Calculated properties

FeCo3Ir4 [I4/mmm]
functional: DFT-r2SCAN
formation energy per atom: 0.01 eV atom⁻¹

Nb4SiC3 [P6_3/mmc, No. 194]
functional: DFT-r2SCAN
nearest-neighbour Nb–C distance: 2.19 Å
nearest-neighbour Nb–Si distance: 2.67 Å

CoNiPt6 [P4/mmm, No. 123]
functional: DFT-r2SCAN
absolute value of the nuclear quadrupole coupling constant of nickel: 28.6 MHz
highest nuclear quadrupole resonance frequency of nickel: 14.3 MHz

Ga2O3 [Ia-3]
functional: DFT-r2SCAN
second-order elastic constant C11: 367 GPa
second-order elastic constant C12: 136 GPa
second-order elastic constant C44: 83.7 GPa